- AlBiO<sub>6</sub>Zn<sub>2</sub> (#146): HSE06 calculated minimum direct energy gap 2.310 eV
- AgSb (#38): PBEsol+D3(BJ) (remark: doubtful: it includes the strain energy of another functional's geometry) formation enthalpy 0.22 eV/atom